DFT results

compound, space group, system, theory, remark, result
InAu, "Pm-3m, no. 221", -, PBEsol, -, density of states within about 0.2 eV of the Fermi level 0.441 states/eV per atom; energy relative to the Cmmm structure 27.94 meV/atom
TiMoSe4, -, 2D sheet, r2SCAN, -, density of states within about 0.2 eV of the Fermi level 0.523 states/eV per atom
LiLu2Pt, Fm-3m, -, PBEsol, -, density of states within about 0.2 eV of the Fermi level 0.702 states/eV per atom; mean Fermi velocity 3.177 10⁵ m/s
Sn3SSe2, "P-3m1, no. 164", -, LDA (VWN), -, density of states within about 0.2 eV of the Fermi level 0.425 states/eV per atom
SnHfP2I2, "Pm, no. 6", -3% biaxial strain in the (100) plane, optB88-vdW, -, "density of states within about 0.2 eV of the Fermi level 0.358 states/eV per atom; energy relative to the unstrained cell 12.18 meV/atom; mean in-plane stress, positive in tension -2.173 GPa"
NbMoS3Se, -, "sheet, +0.5% biaxial strain in its plane", GFN1-xTB (tight binding), -, "density of states within about 0.2 eV of the Fermi level 0.866 states/eV per atom; energy relative to the unstrained cell 0.685 meV/atom; mean in-plane stress, positive in tension 0.402 N/m"
Al6RhCo, "P-6m2, no. 187", -, PBE, -, density of states within about 0.2 eV of the Fermi level 0.209 states/eV per atom
IrRhO4, "Cmmm, no. 65", at 4 GPa, r2SCAN, -, density of states within about 0.2 eV of the Fermi level 0.491 states/eV per atom
AlCuLi2As2, "R3m, no. 160", at 5 GPa, PBEsol, -, density of states within about 0.2 eV of the Fermi level 0.074 states/eV per atom
Li2TlSe2, I4/mmm, -, r2SCAN, -, density of states within about 0.2 eV of the Fermi level 0.505 states/eV per atom
InBN2, "P-6m2, no. 187", -, vdW-DF-cx, -, density of states within about 0.2 eV of the Fermi level 0.110 states/eV per atom
hexagonal WC, -, -, WC+SOC, -, density of states within about 0.2 eV of the Fermi level 0.157 states/eV per atom; mean Fermi velocity 4.821 10⁵ m/s
In3YTe4, "I422, no. 97", -, PBE, -, density of states within about 0.2 eV of the Fermi level 0.438 states/eV per atom
FeRuBi2O6, "R3, no. 146", +3% uniaxial strain along [0001], PBE, -, "density of states within about 0.2 eV of the Fermi level 0.670 states/eV per atom; spin polarisation near the Fermi level 44.39 %; largest spin moment on one atom 3.486 μB; energy relative to the unstrained cell 1.958 meV/atom; uniaxial stress, positive in tension 1.892 GPa"
Ni3Mg2P, "R-3m, no. 166", +1.5% uniaxial strain along [0001], LDA, -, density of states within about 0.2 eV of the Fermi level 0.514 states/eV per atom
MnFeSe2, P-3m1, -1.6% uniaxial strain along [0001], PBE, doubtful, density of states within about 0.2 eV of the Fermi level 0.419 states/eV per atom; spin polarisation near the Fermi level 44.31 %
ReWS2Te2, "P-6m2, no. 187", -, PBE, -, density of states within about 0.2 eV of the Fermi level 0.403 states/eV per atom
RbCuScN2, P-4m2, -, PBEsol, -, density of states within about 0.2 eV of the Fermi level 0.697 states/eV per atom; largest spin moment on one atom 0.000 μB
Zr2CN, "P4/mmm, no. 123", -3% uniaxial strain along [001], r2SCAN, -, "density of states within about 0.2 eV of the Fermi level 0.233 states/eV per atom; mean Fermi velocity 8.591 10⁵ m/s; energy relative to the unstrained cell 18.74 meV/atom; uniaxial stress, positive in tension -16.81 GPa"
VNbCB, R3m, -, r2SCAN, "doubtful: the average over energy may be far from the value at the Fermi level itself, and can even change the other way", density of states within about 0.2 eV of the Fermi level 0.467 states/eV per atom
SnSi4Ge5, R3m, -3% biaxial strain in the (0001) plane, PBE, -, "density of states within about 0.2 eV of the Fermi level 0.104 states/eV per atom; energy relative to the unstrained cell 20.88 meV/atom; mean in-plane stress, positive in tension -4.938 GPa"
NbHfS4, -, 2D sheet, LDA, -, density of states within about 0.2 eV of the Fermi level 0.405 states/eV per atom
NiAs-type MoN, P63/mmc, -, rSCAN, -, density of states within about 0.2 eV of the Fermi level 0.449 states/eV per atom; mean Fermi velocity 7.230 10⁵ m/s
PtAgCu2, R3m, on the lattice of NiAgCu2, PBEsol, -, "density of states within about 0.2 eV of the Fermi level 0.311 states/eV per atom; mean Fermi velocity 9.360 10⁵ m/s; Drude plasma energy (mean over directions) 7.634 eV; Drude plasma energy (in the basal plane) 8.084 eV; Drude plasma energy (along c) 6.643 eV; resistivity times mean free path, ρλ (mean over directions) 8.156 10⁻¹⁶ Ω m²"